Simulation summary

[MS-B86bl] trigonal Ba3Nb2TiO9 (P-3m1) (remark: doubtful: it includes the strain energy of another functional's geometry): ΔE_f = -2.86 eV per atom
[SevenNet-0 (machine-learned potential)] monoclinic NaCuMnSe2 (Cm): ΔE_f = -0.58 eV per atom
[r²SCAN] tetragonal NaRuFeP2 (I-4m2): ΔE_f = -0.52 eV per atom
[PET-OMAD-S (machine-learned potential)] cubic Ti4Rh4Bi3As (P-43m): ΔE_f = -0.60 eV per atom
[r²SCAN] NaAg3TiTe4 (P-43m): ΔE_f = -0.54 eV per atom
[MACE-MPA-0 (machine-learned potential)] tetragonal Cs2LaInI6 (P4/mmm): ΔE_f = -1.43 eV per atom
[BEEF-vdW] tetragonal BaMg2LaCo (P4/mmm): ΔE_f = -0.05 eV per atom
[GGA-PBEsol] tetragonal Ni3In4Sn (P4mm): ΔE_f = -0.10 eV per atom
[PET-OMat-S (machine-learned potential)] tetragonal Li3BiSe4 (I-42m): ΔE_f = -0.69 eV per atom
[GGA-PBEsol] tetragonal AgAu2InSn2 (P-4m2): ΔE_f = -0.16 eV per atom
[PET-OMat-S (machine-learned potential)] monoclinic Cd2MgZn3S6 (Pm): ΔE_f = -0.84 eV per atom
[r²SCAN+D3(BJ)] triclinic TaNbS4 (P1): ΔE_f = -1.27 eV per atom
[r²SCAN] tetragonal Ti3Fe4Ga (P4/mmm): ΔE_f = -0.18 eV per atom
[r²SCAN+D3(BJ)] tetragonal La2AsN (P4/mmm): ΔE_f = -1.35 eV per atom
[RPA@r²SCAN] Li4BaAs2 (R-3m): ΔE_f = -0.98 eV per atom
[optB86b-vdW] cubic Ti2MoRh (Pm-3m) (remark: doubtful: it includes the strain energy of another functional's geometry): ΔE_f = -0.53 eV per atom